Computed values

r2SCAN predicts that FrIrO3 (P63/mmc) has an interband ε2 at 0.5 eV of 0.00, an interband ε2 at 0.75 eV of 0.01, an interband ε2 at 1 eV of 0.08, an interband ε2 at 1.25 eV of 0.17, an interband ε2 at 1.5 eV of 0.16 and an interband ε2 at 2 eV of 0.18.
r2SCAN predicts that Y3SbP2 (P-3m1) has an interband ε2 at 3 eV of 9.2 and an interband ε2 at 5 eV of 9.4.
r2SCAN+rVV10 gives Ba2MgIn2Sb4 (C2/m) an interband ε2 at 3 eV of 16 and an interband ε2 at 5 eV of 7.4.
r2SCAN predicts that La4RhGe (C2/c) has an interband ε2 at 3 eV of 13 and an interband ε2 at 5 eV of 7.2.
r2SCAN predicts that CaRuSn (P4/nmm) has an interband ε2 at 3 eV of 9.6 and an interband ε2 at 5 eV of 6.1.
r2SCAN gives Ti2MnCo (P4/mmm) an interband ε2 at 0.5 eV of 28, an interband ε2 at 0.75 eV of 22, an interband ε2 at 1 eV of 23, an interband ε2 at 1.25 eV of 21, an interband ε2 at 1.5 eV of 23 and an interband ε2 at 2 eV of 37.
r2SCAN predicts that AgTi4S8 (C2/m) has an interband ε2 at 3 eV of 4.5 and an interband ε2 at 5 eV of 8.0.
r2SCAN gives LaMgIn2 (Fm-3m) an interband ε2 at 0.5 eV of 110, an interband ε2 at 0.75 eV of 41, an interband ε2 at 1 eV of 24, an interband ε2 at 1.25 eV of 23, an interband ε2 at 1.5 eV of 25 and an interband ε2 at 2 eV of 17.
r2SCAN gives Sc2GaAl3 (Fmmm) an interband ε2 at 0.5 eV of 26, an interband ε2 at 0.75 eV of 27, an interband ε2 at 1 eV of 29, an interband ε2 at 1.25 eV of 28, an interband ε2 at 1.5 eV of 27 and an interband ε2 at 2 eV of 19.
r2SCAN gives Ni4Cu (Immm) an interband ε2 at 3 eV of 9.8 and an interband ε2 at 5 eV of 3.9.
r2SCAN gives NaHg2 (P6/mmm) an interband ε2 at 3 eV of 11 and an interband ε2 at 5 eV of 1.6.
r2SCAN gives strontium monosilicide (Cmcm) an interband ε2 at 3 eV of 14 and an interband ε2 at 5 eV of 6.9.
r2SCAN gives Sr3PtIn3Ge2 (P-62m) an interband ε2 at 0.5 eV of 16, an interband ε2 at 0.75 eV of 23, an interband ε2 at 1 eV of 20, an interband ε2 at 1.25 eV of 20, an interband ε2 at 1.5 eV of 30 and an interband ε2 at 2 eV of 26.
r2SCAN predicts that Ni4GaB (Immm) has an interband ε2 at 3 eV of 7.6 and an interband ε2 at 5 eV of 7.8.
r2SCAN predicts that Ca3HfRh4 (P4/mmm) has an interband ε2 at 3 eV of 6.4 and an interband ε2 at 5 eV of 9.8.
r2SCAN gives Ag7Au (Fm-3m) an interband ε2 at 3 eV of 2.7 and an interband ε2 at 5 eV of 4.3.
r2SCAN predicts that Mg4Ag4Ga3 (C2/m) has an interband ε2 at 3 eV of 9.6 and an interband ε2 at 5 eV of 2.6.
r2SCAN+rVV10 gives SrPtSb (I41md) an interband ε2 at 3 eV of 8.3 and an interband ε2 at 5 eV of 6.3.
r2SCAN predicts that Ti2MoGe (P4/mmm) has an interband ε2 at 0.5 eV of 35, an interband ε2 at 0.75 eV of 32, an interband ε2 at 1 eV of 32, an interband ε2 at 1.25 eV of 29, an interband ε2 at 1.5 eV of 31 and an interband ε2 at 2 eV of 31.
r2SCAN predicts that La2Rh2Si (C2/c) has an interband ε2 at 0.5 eV of 48, an interband ε2 at 0.75 eV of 44, an interband ε2 at 1 eV of 39, an interband ε2 at 1.25 eV of 29, an interband ε2 at 1.5 eV of 24 and an interband ε2 at 2 eV of 20.
r2SCAN gives Sc4Ni2Ru (R-3m) an interband ε2 at 0.5 eV of 38, an interband ε2 at 0.75 eV of 46, an interband ε2 at 1 eV of 39, an interband ε2 at 1.25 eV of 29, an interband ε2 at 1.5 eV of 21 and an interband ε2 at 2 eV of 9.3.
r2SCAN gives Cu5Zn (C2/m) an interband ε2 at 0.5 eV of 42, an interband ε2 at 0.75 eV of 11, an interband ε2 at 1 eV of 5.0, an interband ε2 at 1.25 eV of 2.8, an interband ε2 at 1.5 eV of 1.8 and an interband ε2 at 2 eV of 4.3.
r2SCAN predicts that Sc3RhGa3Sn2 (P-62m) has an interband ε2 at 3 eV of 20 and an interband ε2 at 5 eV of 9.1.
r2SCAN gives Sc4ZnGaAl2 (R-3m) an interband ε2 at 3 eV of 15 and an interband ε2 at 5 eV of 6.5.